r²SCAN+U+rVV10 predicts that MgCoBr$_4$ (C2/m) has a density of states effective mass of holes of 2.4 m0, an effective valence band density of states (300 K) of 9.4e+19 cm⁻³ and an E(VB) − E(VB−1) in the spin channel of the valence-band maximum of 0.15 eV.
DFT-r2SCAN predicts that iridium-193 Mössbauer spectra of La$_3$Ir$_8$Sn (R3m) has a mean IS (vs. metallic Ir) of 0.83 mm/s.